{"compound": "C20H8N2S4", "space_group": "P21", "system": "under 1.5 GPa pressure", "method": "HSE12", "electron effective mass m* [m_0]": 7.11}
{"compound": "Cd3Mg2SSe4", "space_group": "R3m", "method": "GGA-PBEsol", "electron effective mass m* [m_0]": 0.12}
{"compound": "TeZn", "space_group": "P6422", "system": "ε_biax = -3% in the (10-10) plane", "method": "SG4", "electron effective mass m* [m_0]": 0.06, "observed": "unstrained TeZn (F-43m): electron mass = 0.12 m_e (weighted average over directions)"}
{"compound": "C10H10Cl6IN2P", "space_group": "C2/m", "method": "LDA", "electron effective mass m* [m_0]": 1.11}
{"compound": "ordered Ga0.5Al0.5Se", "space_group": "P-6m2", "method": "r2SCAN+rVV10", "electron effective mass m* [m_0]": 0.57}
{"compound": "Li8O8PbSn", "space_group": "Amm2", "system": "fixed Li8SnGeO8 cell", "method": "GGA-PBEsol", "electron effective mass m* [m_0]": 0.55}
{"compound": "Ag2GeS3", "space_group": "Cmc21", "method": "GGA-PBEsol", "electron effective mass m* [m_0]": 0.11}
{"compound": "ZnAl2S2TeSe", "space_group": "P1", "system": "on the lattice of ZnGa2S2TeSe", "method": "GGA-PBEsol", "electron effective mass m* [m_0]": 0.25}
{"compound": "C16H10HgN4O2", "space_group": "P-1", "method": "LDA", "electron effective mass m* [m_0]": 1.07}
{"compound": "AsAl4B3N8", "space_group": "P3m1", "method": "rev-vdW-DF2", "electron effective mass m* [m_0]": 0.79}
{"compound": "ZnCd3SeTe3", "space_group": "Amm2", "method": "HSE", "electron effective mass m* [m_0]": 0.11}
{"compound": "C3H7PO2", "space_group": "P-1", "system": "at 4 GPa", "method": "HSE06+D3", "electron effective mass m* [m_0]": 3.43}
{"compound": "C8H10ClNO", "space_group": "P-1", "method": "r2SCAN+D3(BJ)-ATM", "electron effective mass m* [m_0]": 2.85}
{"compound": "C14H4S12", "space_group": "P-1", "method": "r2SCAN+D3(BJ)", "electron effective mass m* [m_0]": 2.49}
{"compound": "AsBrTe", "space_group": "P21/m", "method": "LDA", "electron effective mass m* [m_0]": 0.33}
{"compound": "BeCN2", "space_group": "I-42d", "system": "ε_biax = +0.75% in the (001) plane", "method": "r²SCAN", "electron effective mass m* [m_0]": 0.90}
{"compound": "ordered CuI0.75Cl0.25", "space_group": "P-43m", "system": "ε_biax = -1% in the (001) plane", "method": "GFN1-xTB (tight binding)", "electron effective mass m* [m_0]": 0.22}
{"compound": "C6H6BFO2", "space_group": "P21/c", "system": "(010) in-plane biaxial strain of +2%, no out-of-plane cell relaxation", "method": "rVV10", "remark": "doubtful", "electron effective mass m* [m_0]": 2.95}
{"compound": "C4H6N2Te4", "space_group": "P-1", "system": "under 1 GPa pressure", "method": "rVV10", "electron effective mass m* [m_0]": 1.28}
{"compound": "In2SSe2", "space_group": "Cc", "method": "GGA-PBEsol", "electron effective mass m* [m_0]": 0.13}
{"compound": "BaGe3O4", "space_group": "P-62c", "system": "ε_biax = +2.4% in the (10-10) plane", "method": "r²SCAN", "electron effective mass m* [m_0]": 0.51}
{"compound": "GaInO3", "space_group": "C2/c", "method": "r²SCAN", "electron effective mass m* [m_0]": 0.23}
{"compound": "C16H22S8", "space_group": "P-1", "method": "PBEsol+D3(BJ)", "electron effective mass m* [m_0]": 1.88}
{"compound": "BaAl2TiO6", "space_group": "P4/mmm", "system": "on the lattice of BaAl2HfO6", "method": "r²SCAN", "electron effective mass m* [m_0]": 1.06}